DFT results

At the LDA on r2SCAN+rVV10 geometries level, a wurtzite Al0.67Sc0.33N(0001) capacitor with short-circuited Pt(111) electrodes (8 cation planes thick, ordered alloy with zigzag chains of the rarer cation, fcc Pt strained to fit the film, abrupt single-domain model, with 1 N removed and 1 O added for each outermost cation at its top interface, polarized toward the top interface) (remark: not checked against measurements; includes any change in the interface's reconstruction) shows an uncorrected N-exchange energy of the interface with respect to the stoichiometric interface, N2 and O2 at 0 K of -3.12 eV per N replaced. At the PBEsol with a finer k-mesh on r2SCAN+rVV10 geometries level, a shorted capacitor of wurtzite Al0.67Sc0.33N (0001) between Mo(110) electrodes (8 cation planes thick, ordered alloy with zigzag chains of the rarer cation, bcc Mo strained to fit the film, abrupt single-domain model, with 1 N removed and 1 O added for each outermost cation at its top interface, polarized away from the top interface) (remark: not checked against measurements; includes any change in the interface's reconstruction) shows an uncorrected N-exchange energy of the interface with respect to the stoichiometric interface, N2 and O2 at 0 K of -2.17 eV per N replaced.